Simulation summary

[transition-state theory on rev-vdW-DF2//r2SCAN+rVV10] bare TiN(100), reaction CF3C2H4SH → C3H4F3S* + H* (by S-H scission, on the surface's metal atoms), 1.16 nm² cell, gas at 10 Pa (remark: this method missed its lab check on sticking probabilities; a structure isn't fully relaxed; assumes that the H is carried off): log10(r_net / s⁻¹) per site at 150 °C, competing reactions neglected = 2.8, log10(r_net / s⁻¹) per site at 250 °C, competing reactions neglected = 2.1, log10(r_net / s⁻¹) per site at 350 °C, competing reactions neglected = 1.7, log10(r_net / s⁻¹) per site at 450 °C, competing reactions neglected = 1.5
[transition-state theory on optB88-vdW//r2SCAN+rVV10] pristine Ru(0001), reaction HfCp(OMe)3 → Hf(C5H5)(OMe)2* + OMe* (HfCp(OMe)3 = (cyclopentadienyl)trimethoxohafnium) at a full inhibitor layer of acetic acid (bound by AcOH → C2H3O2* + ½ H2; 7.6 per nm²), less one molecule per cell,, surface cell area 1.57 nm², p = 10 Pa (remark: not checked against measurements; a product has no bond to the surface, and might desorb; an unconfirmed saddle; the inhibitors move aside, over an unknown barrier; the product can fall back, so it assumes a further step that takes 1 s; with estimated vibrations): log10(r_net / s⁻¹) per site at 150 °C, competing reactions neglected = -18.7, log10(r_net / s⁻¹) per site at 250 °C, competing reactions neglected = -16.2, log10(r_net / s⁻¹) per site at 350 °C, competing reactions neglected = -14.6